First-principles data

r2SCAN+rVV10 gives K2AgMgBr5 (Cmc21) an atomic volume of 29.0 Å³ per atom. r2SCAN predicts that TaPd₆Cu₃ (P2₁/m, no. 11) has an atomic volume of 14.2 Å³ per atom. r2SCAN+rVV10 gives CsLaSnSe₃ (P2₁/m, no. 11) an atomic volume of 36.9 Å³ per atom. r2SCAN+U predicts that Ba₂CoRuO₆ (I4/mmm, no. 139) has an atomic volume of 13.0 Å³ per atom.